First-principles data

Formula; Symmetry; Case; Method; Remark; Result; experiment
rock-salt cesium fluoride; Fm-3m; +1.6% strain along [001], no Poisson relaxation; LDA; -; "strain energy 1.333 meV/atom; uniaxial stress σ (positive in tension) 1.087 GPa"; -
La5Ag; P4/mmm; +3% biaxial strain in the (110) plane; optB88-vdW; -; calculated energy gap 0.00 eV; -
rhombohedral VSe2 (vanadium diselenide); R3m; P = 2 GPa; PBEsol+SOC; -; magnetic moment per atom 0.26 μB per atom; -
SrCaNi2Zn; Imm2; on the lattice of SrCaPd2Zn; r²SCAN; -; "mean nearest-neighbour distance 2.667 Å; average distance from the Ni site to its 10 nearest neighbors 2.978 Å"; -
tetragonal ZnPbCdMgSe4; I-4; +2% strain along [110], no Poisson relaxation; PBEsol; -; "frequency of the lowest Γ-point optical mode (negative values denote imaginary frequencies) 41.79 cm-1; ⟨ε_∞⟩ 7.178; mean long-wavelength refractive index 2.679"; -
thenardite-type cadmium orthosilicate; -; -; HSE06; -; calculated energy gap 3.21 eV; -
rhombohedral Zn4MgO5; R-3m; -; PBEsol; doubtful; directionally averaged hole effective mass (harmonic mean) 1.072 m0; -
tetragonal PdRh; P4/mmm; -; HSE06; -; "density of states within about 0.2 eV of the Fermi energy 0.970 states/eV per atom; average band velocity magnitude at E_F 5.034 10⁵ m/s"; -
Hf2SnSSe5; P3m1; +2.4% uniaxial strain along [11-20]; rVV10; without LO-TO splitting; highest Γ-point phonon frequency 275 cm-1; -
Ba2STe; R-3m; -; HSE06; -; V/N 37.9 Å3/atom; -
tetragonal CuBa4LiC2O10; I-42m; uniaxial [100] strain of +0.75%; r²SCAN; -; "strain energy 0.306 meV/atom; uniaxial stress σ (positive in tension) 0.926 GPa"; -
tetragonal ZnAuCuSiSe4; I-4; -; r2SCAN+SOC; -; calculated minimum direct band gap 0.676 eV; -
tetragonal AlAg5; P4/mmm; -; HSE06; without LO-TO splitting; highest Γ-point phonon frequency 230 cm-1; -
cubic RhW3; Fm-3m; -; BEEF-vdW; -; calculated energy gap 0.00 eV; -
tetragonal GeS2 (germanium disulfide); I-42d; uniaxial [110] strain of +1.2%; PBEsol on HSE06 bands with spin–orbit coupling; -; "direction-averaged μ_e at 300 K 15.38 cm²/(V s); longitudinal electron mobility (parallel to stress, 300 K) 12.96 cm²/(V s); average electron mobility perpendicular to the stress at 300 K 16.58 cm²/(V s); directionally averaged hole mobility at 300 K 33.53 cm²/(V s); μ_p (∥ stress, 300 K) 28.79 cm²/(V s); mean hole mobility transverse to the applied stress at 300 K 35.90 cm²/(V s)"; -
trigonal Mg2SrN2; P-3m1; biaxial ε_∥ = +1%, (0001) plane; PET-OMAD-S+D3(BJ) (machine-learned potential); -; "orientation-averaged phonon thermal conductivity at 300 K 12.00 W m-1 K-1; lattice thermal conductivity κ_⊥ (normal to c) at 300 K 13.26 W m-1 K-1; lattice contribution to the c-axis thermal conductivity at 300 K 9.482 W m-1 K-1; directionally averaged lattice thermal conductivity at 300 K without isotope scattering 12.22 W m-1 K-1"; -
tetragonal In5CuY; P4/mmm; -; HSE06; -; calculated energy gap 0.00 eV; -
hexagonal Al3Ag2Y; P6/mmm; -; MACE-MPA-0 (machine-learned potential); -; V/N 18.9 Å3/atom; -
monoclinic PdPtSe4; P21/c; -; r2SCAN+rVV10; -; calculated minimum direct band gap 0.910 eV; -
LiBa2NbO6; Fm-3m; -; r²SCAN; -; "crystal density 5.606 g cm⁻³; mean nearest-neighbour distance 2.181 Å; cell parameter a 8.230 Å; average distance from the Nb site to its 6 nearest neighbors 1.979 Å"; -
tetragonal Al2S2Te; I41md; constrained to the Ga2S2Te lattice; r²SCAN; -; "mean nearest-neighbour distance 2.342 Å; average distance from the Al site to its 4 nearest neighbors 2.372 Å"; -
CaCu2Al; P63/mmc; -; r²SCAN; -; formation energy from the elements -0.28 eV per atom; -
trigonal SnAlCaH; P3m1; -; PBEsol; -; effective mass of electrons 0.21 m0; -
tetragonal barium molybdate; -; -; evGW@r2SCAN; -; calculated energy gap 7.21 eV; optical gap 4.5 eV (scheelite, powder, ball-milled 5 h at 500 rpm, crystallite size 24 nm, UV-Vis absorption)